Computed values

crystal  space group  system  theory  result
Li2SnF6  P42/mnm  -  HSE  theoretical direct band gap 7.669 eV
UO2F2  R-3m  sheet, 2 layers  HSE06+D3(BJ)  theoretical direct band gap 5.043 eV; directional harmonic mean hole mass ⟨1/m$_{h}$*⟩⁻¹ 4.961 m_e